Computed values

compound, case, theory, remark, ¹⁷O quadrupole coupling C_Q (eQV_zz/h) [MHz], EFG tensor asymmetry
"InGaZnO4 (amorphous, quench rate = 3 K/ps)", "O atom (bonded to 4 In; 3.81 Å from the defect) at an O vacancy (charge 0; the missing O was bonded to 1 In, 1 Ga and 2 Zn; nearest metals Ga at 1.6 Å, Zn at 1.9 Å, Zn at 2.5 Å, In at 2.5 Å and Ga at 3.5 Å)", DFT-r2SCAN, such values missed their lab check; a learned potential made the glass, 1.91, 0.04